{"compound": "hydroxylated MgO(111), with 13.1 bridging OH per nm²", "system": "band of the Mo-O stretch of O bonded to three Mg and Mo (mixed with the symmetric Mg-O stretch of O bonded to three Mg and Mo; skeletal bend at Mg bonded to six O; one mode per cell) at the reacting site after the step O-H* + MoO2Cl2 → O-MoO2Cl* + HCl, 0.9 nm² cell", "method": "GGA-PBEsol", "remark": "the product may have lower forms", "mean bond distance of the stretching bonds [angstrom]": 1.847}
{"compound": "Al7BN8", "space_group": "Cm", "system": "Pd on Al's site, an ordered alloy, on the 4b site with 4 N neighbours at a mean 1.90 Å", "method": "r2SCAN with HSE06 band edges", "remark": "less sure for a partly filled d or f shell; the host's gap may be too narrow", "(0/1−) defect level above the top of the valence band [eV]": 2.51, "(0/1−) defect level below the bottom of the conduction band [eV]": 2.57, "(1−/2−) defect level above the top of the valence band [eV]": 3.15, "(1−/2−) defect level below the bottom of the conduction band [eV]": 1.93}
{"compound": "adsorbate-free W(110)", "system": "C atom (bonded to H and 2 C, and to 2 W of the surface; one of 3 alike) of intact adsorbed HfCp(NMe2)3, 0.88 nm⁻² coverage", "method": "r2SCAN ΔSCF on r2SCAN+rVV10 geometries", "remark": "not checked against measurements; partly dissociated, with a bond stretched by over 18%", "core-level C 1s binding-energy shift (relative to C bonded to H, 2 C and Hf in gaseous HfCp(NMe2)3, after adding the adsorbate-free surface's work function) [eV]": -0.86, "initial-state part of the C 1s shift (relative to C bonded to H, 2 C and Hf in gaseous HfCp(NMe2)3, after adding the adsorbate-free surface's work function) [eV]": 1.76, "final-state (screening) part of the C 1s shift (relative to C bonded to H, 2 C and Hf in gaseous HfCp(NMe2)3, after adding the adsorbate-free surface's work function) [eV]": -2.62}
{"compound": "nitrogen incorporated in place of oxygen in an amorphous In-Ga-O network (In-to-Ga ratio of 1 to 5)", "system": "at an O site with original Ga–O bond lengths of 1.84, 1.85 and 2.14 Å", "method": "DD-PBE0", "remark": "a learned potential made the glass; not checked against measurements, and a related check on crystals missed; a single hole may be bound too weakly; one site in one model", "effective U parameter (correlation energy) [eV]": 0.46}
{"compound": "amorphous In-Zn-O with In:Zn = 1:1", "system": "O atom (bonded to 1 In and 3 Zn; 2.98 Å from the defect) at an O vacancy (charge +2; the missing O was bonded to 4 In; nearest metals In at 2.3 Å, In at 2.5 Å, In at 2.7 Å, In at 2.8 Å and Zn at 3.1 Å)", "method": "HSE06 on r2SCAN geometries", "remark": "such values missed their lab check; a learned potential made the glass; includes a lasting rearrangement of the glass", "¹⁷O quadrupolar coupling constant C_Q [MHz]": -2.35}
{"compound": "a-InGaZnO (In:Ga:Zn = 5:1:6)", "system": "O atom (bonded to 1 In and 3 Zn; 3.67 Å from the defect) (the higher in coupling of 2 such) at interstitial H (charge +1; as a hydroxyl; nearest metals Zn at 2.2 Å, In at 2.5 Å, Zn at 2.5 Å, In at 2.5 Å and In at 2.6 Å)", "method": "HSE06 on r2SCAN geometries", "remark": "such values missed their lab check; a learned potential made the glass", "¹⁷O quadrupolar coupling constant C_Q [MHz]": 1.74}
{"compound": "amorphous In-Ga-O with In:Ga = 2:1", "system": "O atom (bonded to 1 In and 2 Ga; 3.55 Å from the defect) at interstitial H (charge -1; as a hydroxyl; nearest metals Ga at 2.4 Å, In at 2.5 Å, In at 2.6 Å, In at 2.6 Å and In at 2.9 Å)", "method": "LAK on r2SCAN geometries", "remark": "such values missed their lab check; a learned potential made the glass; it may ionize in a larger cell; metals trap two of the electrons, and in HSE06 such forms are almost never as stable as charge +1", "¹⁷O quadrupolar coupling constant C_Q [MHz]": 4.33}
{"compound": "alpha-Ge", "system": "nearest-neighbor N_{Ge}–In_{Ge} pair, spin state with total moment 0 μB for defect charge 0 and 1 μB for defect charge -1", "method": "HSE06", "remark": "depends on the cell's size", "ΔQ (0/-1) [amu^½ Å]": 1.00, "peak atomic displacement for the 0/-1 charge-state pair [angstrom]": 0.03}
{"compound": "wurtzite AlN", "system": "nearest-neighbor N_{i}–N_{i} pair, charge -1, C1 symmetry, local vibrational mode: the 2nd highest of 3 found about its light atoms, mainly a stretch of N-N", "method": "HSE06 at r2SCAN's lattice", "remark": "the defect has a further local mode, which wasn't calculated", "harmonic vibrational frequency [cm-1]": 1178}
{"compound": "Si(100)-(2×1) surface made up of H–Si–Si–NH2 dimers with all NH2 groups on one side of the row", "system": "band of the Mo-Cl stretch of Cl bonded to Mo (mixed with the wag of NH2 bonded to Si; motion of the slab's own bonds; 2 modes per cell) at the reacting site after the step N-H* + MoO2Cl2 → N-MoO2Cl* + HCl, lateral cell size 1.2 nm²", "method": "rev-vdW-DF2", "remark": "the product may have lower forms", "intensity-weighted mean harmonic frequency [cm-1]": 411}
{"compound": "Rh", "space_group": "Fm-3m", "system": "cleavage fracture on a (111) plane decorated with Sn_Rh substitutional defects, Γ_Sn = 4.0 nm⁻² (1 per 4 primitive 2D cells), cell charge q = 0, cleaved between atomic planes spaced by 2.19 Å", "method": "r²SCAN", "remark": "not checked against measurements", "change in work of separation per Sn solute atom vs. the undoped crystal, without surface relaxation [eV]": -1.01, "theoretical cohesive strength for rigid-block separation [GPa]": 30.0, "peak traction change Δσ_max/σ_max,0 relative to the pure crystal [%]": -13.2}
{"compound": "B on Si's site near the interface of pseudomorphic Si0.75Ge0.25 on Si(001)", "system": "Si0.75Ge0.25 side of interface 1, d = 7.6 Å", "method": "r²SCAN", "remark": "one site in one model; shallow levels aren't counted", "q (E_VBM ≤ E_F ≤ E_CBM, Si0.75Ge0.25) [e]": -1}